Computed values

PBE0-D3(BJ) predicts that the gas-phase reaction RhCl(PF3)2 → Rh(PF3)2 + Cl (remark: not checked against measurements) has a bond dissociation enthalpy at 298 K of 356.7 kJ mol⁻¹ and a ΔS of reaction at T = 298 K and p = 1 bar of 139 J/(mol K).
r2SCAN+rVV10//rev-vdW-DF2 predicts that AlBr₂I* dissociation to AlBrI* + Br* on the Al₃Sc(111) surface exposing both Al and Sc (remark: the same calculation in rev-vdW-DF2 missed its lab check) has an ETS − EIS, with the adsorbed reactant as initial state of 0.32 eV and a transition-state energy referenced to the vapor-phase reactant of -2.00 eV.
r2SCAN+rVV10 predicts that wz-AlN with a cation-site Sc concentration of 50% ((0001) film, biaxial strain ε = +2%, one quasi-random cation arrangement in an Al₂₄Sc₂₄N₄₈ cell) (remark: this method missed its lab check) has a thickness-mode electromechanical coupling coefficient kt² of 54.2 %.
HISS predicts that interstitial Ru in alpha-Al2O3 (space group R-3c) (net spin 2 μB at charge +4 and 1 μB at charge +3) (remark: the same atoms are lower as another defect; it has rearranged away from the named sites; an unsure charge correction; such values missed their lab check) has a relaxation energy in charge state +4, from the equilibrium geometry of charge state +3 of 1.10 eV, a HR factor, q = +4, starting at the q = +3 geometry of 14, a ħω_eff, charge state q = +4, along the +4/+3 configuration coordinate of 67 meV, a relaxation energy in charge state +3, from the equilibrium geometry of charge state +4 of 1.17 eV, a HR factor, q = +3, starting at the q = +4 geometry of 15 and a ħω_eff, charge state q = +3, along the +4/+3 configuration coordinate of 70 meV.
a collision-limit estimate on ωB97M(2)//PBE0-D3(BJ) gives the gas-phase reaction GaMe2(NEt2) → GaMe(NEt2) + Me (remark: not checked against measurements) a log10 of an upper bound on the high-pressure rate constant in s⁻¹ at 200 °C of -17.5, a log10 of an upper bound on the high-pressure rate constant in s⁻¹ at 300 °C of -11.2 and a log10 of an upper bound on the high-pressure rate constant in s⁻¹ at 400 °C of -6.8.
a collision-limit estimate on ωB97M(2)//PBE0-D3(BJ) gives the gas-phase reaction Ga(NH2)(NMe2)2 → Ga(NMe2)2 + NH2 (remark: not checked against measurements) a log10 of an upper bound on the high-pressure rate constant in s⁻¹ at 200 °C of -22.9, a log10 of an upper bound on the high-pressure rate constant in s⁻¹ at 300 °C of -15.7 and a log10 of an upper bound on the high-pressure rate constant in s⁻¹ at 400 °C of -10.7.
r2SCAN+rVV10//rev-vdW-DF2 gives CCHCHCHCH(C)O* + O* → CCHCCHCH(C)O* + OH* on Ru(101̄5) (remark: not checked against measurements) a reaction energy for separately adsorbed reactants and products of 0.81 eV.
LAK on r2SCAN geometries predicts that an In atom (bonded to 5 O and 1 H; to 5 O without the defect; 2.12 Å from the defect) at interstitial H (charge -1; as H on metal; nearest metals In at 1.9 Å, In at 2.1 Å, Ga at 3.1 Å, Zn at 3.3 Å and Zn at 3.5 Å) in low-density amorphous structure of InGaZnO₄ at 5.24 grams per cubic centimetre (remark: such values missed their lab check, which had only other elements; a learned potential made the glass; usually not the lowest form at this charge) has an indium-115 quadrupolar coupling C_Q of -119 MHz.
RPBE gives interstitial O at the coincidence interface of B20 CoSi(001) with Ta-terminated WC-type TaN(0001) (one impurity atom per 1.54 nm², near-coincidence match of 8:21 surface cells, in-plane rotation 0°, misfit accommodated by straining TaN -0.5% and -1.5%) (remark: not checked against measurements; an idealized interface, with no sites tried inside the TaN; the interface was relaxed in a higher electronic state) a segregation energy at the most stable site, relative to an interstitial site in bulk CoSi (negative = favourable) of -3.50 eV.
r2SCAN+rVV10 gives Sc-doped polar orthorhombic ZrO₂ (Pca2₁) with Sc on 6.25% of cation sites and charge-compensating vacancies on 1.56% of O sites (uniform switching through the tetragonal structure, (001) film, ε_biax = +1%, one quasirandom Zr₃₀Sc₂O₆₃ cell) a volume per cation site at the transition state of 34.40 Å3 and a calculated Eg (at the transition state) of 4.2 eV.
r2SCAN+rVV10 on rev-vdW-DF2 geometries predicts that an ordered monolayer of the phosphonic acid C18H39O3P (R-PO(OH)2 → RPO3* + H2, R = octadecyl) on bare TiN(100) surface (remark: this kind of calculation missed its lab check; at one density or more, includes a rearrangement of the surface) has a grafting density σ with minimum energy per molecule (σ = 3.2, 3.74 or 4.48) of 3.20 molecules/nm².
HSE06 gives N_S–V_S complex with both defects in the same S plane of free-standing monolayer 2H-MoS₂ (remark: such sites, shapes and spins missed their lab check) a nearest-neighbor N–Mo distance in charge state +1 of 1.94 Å, a Bader (QTAIM) charge of the N atom, q = +1 of -1.13 e, a total magnetic moment (spin only) in charge state 0 of 1 Bohr magnetons, a nearest-neighbor N–Mo distance in charge state 0 of 1.93 Å, a Bader (QTAIM) charge of the N atom, q = 0 of -1.14 e and a total magnetic moment (spin only) in charge state -1 of 0.0 Bohr magnetons.